- monoclinic Rh2CaSb2 in C2/m: r2SCAN electrons per atom (filled shells, Rh 4d) 8.6, band centre from the Fermi level (filled shells, Rh 4d) -2.48 eV, electrons per atom (filled shells, Sb 5s) 1.6, band centre from the Fermi level (filled shells, Sb 5s) -10.04 eV, electrons per atom (filled shells, Sb 5p) 3.5, band centre from the Fermi level (filled shells, Sb 5p) -3.80 eV
- rhombohedral K2SnS2O8 in R-3m: r2SCAN electron mass (in the ab plane) 1.0 m_e, electron mass (along c) 1.7 m_e
- monoclinic V2LiO6H in C2/c: r2SCAN field gradient Vzz (Li) -0.097 ×10²¹ V/m², field gradient's asymmetry (Li) 0.55, quadrupole coupling size (Li) 0.093 MHz, highest NQR line (Li) 0.049 MHz, field gradient Vzz (V) -3.38 ×10²¹ V/m², field gradient's asymmetry (V) 0.59
- orthorhombic In4RhBa in Cmcm: r2SCAN mean Bader basin volume (Ba) 26.8 Å³, mean Bader basin volume (Rh) 23.0 Å³, mean Bader basin volume (In) 26.2 Å³
- orthorhombic SnGe2Se2S in Cmc21: r2SCAN+rVV10 calculated band gap 1.21 eV
- HoMn2 in Fd-3m: r2SCAN mean Bader basin volume (Ho) 18.2 Å³, mean Bader basin volume (Mn) 20.4 Å³
- orthorhombic Mn2Ca4O7 in Cmce: r2SCAN+U shear modulus 61.6 GPa, Young's modulus 157 GPa, Poisson ratio 0.28, density 3.92 g/cm³, hydrostatic bulk modulus 113 GPa, universal anisotropy index 0.87
- hexagonal Ir19La5P12 in P-62m: r2SCAN volume 15.8 Å³/atom
- pyrite-type MnS2: r2SCAN shifted to the HSE06 gap direct absorption at 589 nm 0.00 per μm, efficiency of an ideal solar cell 0.5 μm thick by direct absorption 13.0 %
- ScMoO4F in C2/m: r2SCAN density 3.19 g/cm³
- cubic RhNiZrMg in F-43m: r2SCAN absorption of a small sphere in water (400 to 700 nm) 14 μm²/μm³, absorption of a small sphere in water (700 to 1350 nm) 9.8 μm²/μm³
- tetragonal Zn4Au5Ag in P4/mmm: r2SCAN unscreened plasma energy of free electrons 8.55 eV, least unscreened plasma energy over polarisations 7.73 eV, plasmonic quality −ε1/ε2 at 633 nm 2.2, sunlight absorbed by an opaque piece 17 %, daylight through a 10 nm film 36 %, width of hyperbolic range 0.00 eV
- monoclinic Mo2V6Ti in C2/m: r2SCAN net magnetic moment 0.00 μB/atom
- Ti6VS12 in C2/m: r2SCAN field gradient Vzz (V) -0.36 ×10²¹ V/m², field gradient's asymmetry (V) 0.39, quadrupole coupling size (V) 0.452 MHz, highest NQR line (V) 0.095 MHz
- tetragonal ZnNiSi in P4/nmm: r2SCAN mean Bader charge (Ni) -0.40 e, mean Bader charge (Zn) 0.36 e, mean Bader charge (Si) 0.03 e
- orthorhombic CuGeIrS4 in Imma: r2SCAN shifted to the HSE06 gap calculated onset above band gap 0.22 eV, onset of direct absorption at 10 per μm 2.29 eV, direct absorption at 589 nm 8.0 per μm, efficiency of an ideal solar cell 0.5 μm thick by direct absorption 25.8 %